Computed values

crystal, theory, valence band step from the substrate to the film [eV], conduction band step from the substrate to the film [eV]
SrTiO3 (100)/Ba2ZrO4 (001) heterostructure, r2SCAN+rVV10 with HSE06 band edges, 0.57, -0.70
cubic C (111)/MgB4 (100) heterostructure, r2SCAN+rVV10 with HSE06 band edges, -1.69, 2.95